DFT results

| Crystal | Case | Method | Shortest bond from adsorbate Ta to surface Ni [Å] | Shortest bond from adsorbate Cl to surface Ni [Å] | Largest change in tantalum-chlorine bond length on adsorption [Å] |
|---|---|---|---|---|---|
| adsorbed TaCl<sub>5</sub> on bare Ni(111) | coverage 1.20 per nm², intact | r2SCAN+rVV10 | 2.35 | 2.31 | 0.269 |